Simulation summary

* amorphous gallium-zinc oxide (5:1 Ga:Zn), O atom (neighbours Ga at 1.89 Å (which has 4 O), Ga at 1.91 Å (5 O), Ga at 2.05 Å (5 O); 2.55 Å from the defect) at an O vacancy (charge +2; the missing O was bonded to 3 Ga and 1 Zn; nearest metals Ga at 1.9 Å, Ga at 2.3 Å, Zn at 2.5 Å, Ga at 2.8 Å and Ga at 3.0 Å): LAK with a full core hole on r2SCAN geometries (remark: such values missed their lab check; a learned potential made the glass; includes a lasting rearrangement of the glass) shift of the onset of the O K-edge absorption (relative to the same atom without the defect) 0.09 eV, shift of the centroid of the O K-edge absorption (relative to the same atom without the defect) -0.26 eV
* amorphous indium-gallium oxide (1:5 In:Ga), O atom (of a hydroxyl; neighbours Ga at 2.00 Å (which has 5 O), In at 2.23 Å (6 O), Ga at 2.26 Å (6 O); H at 0.981 Å; 0.98 Å from the defect) at interstitial H (charge +1; as a hydroxyl; nearest metals Ga at 2.4 Å, Ga at 2.6 Å, Ga at 2.7 Å, In at 2.8 Å and In at 2.9 Å): LAK with a full core hole on r2SCAN geometries (remark: such values missed their lab check; a learned potential made the glass) shift of the onset of the O K-edge absorption (relative to the same atom without the defect) 1.85 eV, shift of the centroid of the O K-edge absorption (relative to the same atom without the defect) 0.73 eV